Compound  Symmetry  Method  Result
PdCu3Al4  P4/mmm, no. 123  r2SCAN  Im ε_inter at ħω = 0.5 eV 52; Im ε_inter at ħω = 0.75 eV 56; Im ε_inter at ħω = 1 eV 40; Im ε_inter at ħω = 1.25 eV 36; Im ε_inter at ħω = 1.5 eV 39; Im ε_inter at ħω = 2 eV 30
ZrZnSb2  P4/mmm, no. 123  r2SCAN  Im ε_inter at ħω = 0.5 eV 48; Im ε_inter at ħω = 0.75 eV 44; Im ε_inter at ħω = 1 eV 38; Im ε_inter at ħω = 1.25 eV 35; Im ε_inter at ħω = 1.5 eV 34; Im ε_inter at ħω = 2 eV 28
Sr2ZnAl2  Immm  r2SCAN  Im ε_inter at ħω = 3 eV 7.4; Im ε_inter at ħω = 5 eV 4.1
Sr2Cu6P3  P-62m  r2SCAN  Im ε_inter at ħω = 0.5 eV 9.5; Im ε_inter at ħω = 0.75 eV 12; Im ε_inter at ħω = 1 eV 11; Im ε_inter at ħω = 1.25 eV 12; Im ε_inter at ħω = 1.5 eV 13; Im ε_inter at ħω = 2 eV 14
La6GeAs5  C2/m  r2SCAN+rVV10  Im ε_inter at ħω = 3 eV 8.1; Im ε_inter at ħω = 5 eV 7.6
Mg3Ga7  C2/m, no. 12  r2SCAN  Im ε_inter at ħω = 0.5 eV 188; Im ε_inter at ħω = 0.75 eV 115; Im ε_inter at ħω = 1 eV 90; Im ε_inter at ħω = 1.25 eV 60; Im ε_inter at ħω = 1.5 eV 40; Im ε_inter at ħω = 2 eV 22
CaAg8In4  I4/mmm, no. 139  r2SCAN  Im ε_inter at ħω = 3 eV 7.3; Im ε_inter at ħω = 5 eV 3.6
MgGa6Sn2  C2/m, no. 12  r2SCAN  Im ε_inter at ħω = 0.5 eV 240; Im ε_inter at ħω = 0.75 eV 140; Im ε_inter at ħω = 1 eV 86; Im ε_inter at ħω = 1.25 eV 59; Im ε_inter at ħω = 1.5 eV 48; Im ε_inter at ħω = 2 eV 23